r2SCAN + spin-orbit coupling run on SrZr2F10 in C2/c, hole carriers (remark: The holes are so heavy that they may hop rather than move in bands, which the calculation assumes) finished: Seebeck coefficient at 900 K (doping 1e+18 per cm³) = 845 μV/K, Seebeck coefficient at 900 K (doping 1e+19 per cm³) = 647 μV/K, Seebeck coefficient at 900 K (doping 1e+20 per cm³) = 448 μV/K, Seebeck coefficient at 900 K (doping 1e+21 per cm³) = 248 μV/K
r2SCAN + spin-orbit coupling run on K2NaGaAs2 in Ibam, conduction electrons finished: Seebeck coefficient at 900 K (doping 1e+18 per cm³) = -707 μV/K, Seebeck coefficient at 900 K (doping 1e+19 per cm³) = -510 μV/K, Seebeck coefficient at 900 K (doping 1e+20 per cm³) = -321 μV/K, Seebeck coefficient at 900 K (doping 1e+21 per cm³) = -153 μV/K
r2SCAN + spin-orbit coupling run on Cu2ZnGeTe2S2 in C2, conduction electrons (remark: The undoped crystal's own electrons and holes change the coefficient by 10 μV/K or more up to 10¹⁸ per cm³ at 600 K and up to 10¹⁹ at 900 K, and the second set's often at heavier doping and lower temperature too. Those values hang on the gap, and on giving electrons and holes the same relaxation time. r2SCAN usually makes a gap too narrow. HSE06 gives these bands a gap of 0.93 eV) finished: Seebeck coefficient at 900 K (doping 1e+18 per cm³) = -126 μV/K, Seebeck coefficient at 900 K (doping 1e+19 per cm³) = -200 μV/K, Seebeck coefficient at 900 K (doping 1e+20 per cm³) = -186 μV/K, Seebeck coefficient at 900 K (doping 1e+21 per cm³) = -75 μV/K
r2SCAN + spin-orbit coupling run on YSc5N6 in C2/m, electrons (remark: The undoped crystal's own electrons and holes change the coefficient by 10 μV/K or more up to 10¹⁹ per cm³ at 600 K and up to 10¹⁹ at 900 K, and the second set's often at heavier doping and lower temperature too. Those values hang on the gap, and on giving electrons and holes the same relaxation time. r2SCAN usually makes a gap too narrow. HSE06 gives these bands a gap of 0.94 eV) finished: Seebeck coefficient at 900 K (doping 1e+18 per cm³) = -116 μV/K, Seebeck coefficient at 900 K (doping 1e+19 per cm³) = -220 μV/K, Seebeck coefficient at 900 K (doping 1e+20 per cm³) = -207 μV/K, Seebeck coefficient at 900 K (doping 1e+21 per cm³) = -69 μV/K
r2SCAN + spin-orbit coupling run on Ca2PO3N in Pnma, hole carriers finished: Seebeck coefficient at 900 K (doping 1e+18 per cm³) = 739 μV/K, Seebeck coefficient at 900 K (doping 1e+19 per cm³) = 541 μV/K, Seebeck coefficient at 900 K (doping 1e+20 per cm³) = 344 μV/K, Seebeck coefficient at 900 K (doping 1e+21 per cm³) = 162 μV/K
r2SCAN + spin-orbit coupling run on CsAgCl2 in P4/nmm, conduction electrons finished: Seebeck coefficient at 900 K (doping 1e+18 per cm³) = -510 μV/K, Seebeck coefficient at 900 K (doping 1e+19 per cm³) = -314 μV/K, Seebeck coefficient at 900 K (doping 1e+20 per cm³) = -138 μV/K
HSE06 run on TbPO4 in I41/amd, hole carriers finished: Seebeck coefficient at 900 K (doping 1e+18 per cm³) = 874 μV/K, Seebeck coefficient at 900 K (doping 1e+19 per cm³) = 676 μV/K, Seebeck coefficient at 900 K (doping 1e+20 per cm³) = 478 μV/K, Seebeck coefficient at 900 K (doping 1e+21 per cm³) = 283 μV/K
r2SCAN + spin-orbit coupling run on LiTi2(PO4)3 in R-3c, holes finished: Seebeck coefficient at 900 K (doping 1e+18 per cm³) = 733 μV/K, Seebeck coefficient at 900 K (doping 1e+19 per cm³) = 534 μV/K, Seebeck coefficient at 900 K (doping 1e+20 per cm³) = 337 μV/K, Seebeck coefficient at 900 K (doping 1e+21 per cm³) = 144 μV/K
HSE06 + spin-orbit coupling run on HfGeO4 in I41/a, electrons finished: Seebeck coefficient at 900 K (doping 1e+18 per cm³) = -747 μV/K, Seebeck coefficient at 900 K (doping 1e+19 per cm³) = -549 μV/K, Seebeck coefficient at 900 K (doping 1e+20 per cm³) = -352 μV/K, Seebeck coefficient at 900 K (doping 1e+21 per cm³) = -164 μV/K
HSE06 + spin-orbit coupling run on TaS3 in P21/m, conduction electrons finished: Seebeck coefficient at 900 K (doping 1e+18 per cm³) = -87 μV/K, Seebeck coefficient at 900 K (doping 1e+19 per cm³) = -194 μV/K, Seebeck coefficient at 900 K (doping 1e+20 per cm³) = -197 μV/K, Seebeck coefficient at 900 K (doping 1e+21 per cm³) = -37 μV/K
r2SCAN + spin-orbit coupling run on hexagonal DyH3, hole carriers (remark: The undoped crystal's own electrons and holes change the coefficient by 10 μV/K or more up to 10¹⁹ per cm³ at 300 K, up to 10¹⁹ at 600 K and up to 10²⁰ at 900 K, and the second set's often at heavier doping and lower temperature too. Those values hang on the gap, and on giving electrons and holes the same relaxation time. r2SCAN can close a real gap. In the DFT code and without spin-orbit coupling, HSE06 gives these bands a gap of 0.22 eV) finished: Seebeck coefficient at 900 K (doping 1e+18 per cm³) = 15 μV/K, Seebeck coefficient at 900 K (doping 1e+19 per cm³) = 35 μV/K, Seebeck coefficient at 900 K (doping 1e+20 per cm³) = 106 μV/K
r2SCAN + spin-orbit coupling run on AgC3N2H6S in P-1, conduction electrons finished: Seebeck coefficient at 900 K (doping 1e+18 per cm³) = -668 μV/K, Seebeck coefficient at 900 K (doping 1e+19 per cm³) = -470 μV/K, Seebeck coefficient at 900 K (doping 1e+20 per cm³) = -274 μV/K, Seebeck coefficient at 900 K (doping 1e+21 per cm³) = -97 μV/K
r2SCAN + spin-orbit coupling run on BiIn3S6 in P21/m, conduction electrons finished: Seebeck coefficient at 900 K (doping 1e+18 per cm³) = -662 μV/K, Seebeck coefficient at 900 K (doping 1e+19 per cm³) = -464 μV/K, Seebeck coefficient at 900 K (doping 1e+20 per cm³) = -267 μV/K, Seebeck coefficient at 900 K (doping 1e+21 per cm³) = -88 μV/K
HSE06 + spin-orbit coupling run on Mg4TiN4 in P-1, hole carriers finished: Seebeck coefficient at 900 K (doping 1e+18 per cm³) = 822 μV/K, Seebeck coefficient at 900 K (doping 1e+19 per cm³) = 624 μV/K, Seebeck coefficient at 900 K (doping 1e+20 per cm³) = 426 μV/K, Seebeck coefficient at 900 K (doping 1e+21 per cm³) = 229 μV/K
r2SCAN + spin-orbit coupling run on AlSiTe in R-3m, holes (remark: The undoped crystal's own electrons and holes change the coefficient by 10 μV/K or more up to 10¹⁸ per cm³ at 900 K, and the second set's often at heavier doping and lower temperature too. Those values hang on the gap, and on giving electrons and holes the same relaxation time. r2SCAN usually makes a gap too narrow. HSE06 gives these bands a gap of 1.44 eV) finished: Seebeck coefficient at 900 K (doping 1e+18 per cm³) = 542 μV/K, Seebeck coefficient at 900 K (doping 1e+19 per cm³) = 358 μV/K, Seebeck coefficient at 900 K (doping 1e+20 per cm³) = 173 μV/K
HSE06 + spin-orbit coupling run on Ag2S2O7 in P-1, hole carriers (remark: The holes are so heavy that they may hop rather than move in bands, which the calculation assumes) finished: Seebeck coefficient at 900 K (doping 1e+18 per cm³) = 834 μV/K, Seebeck coefficient at 900 K (doping 1e+19 per cm³) = 635 μV/K, Seebeck coefficient at 900 K (doping 1e+20 per cm³) = 437 μV/K, Seebeck coefficient at 900 K (doping 1e+21 per cm³) = 239 μV/K